Within PBE+D3(BJ), a neutral native sulfur interstitial (S$_\text{i}$) in TiMo$_{3}$S$_{8}$ (P-6m2, no. 187) (36-atom host supercell) is found to have a largest shift of a host atom of 1.557 Å.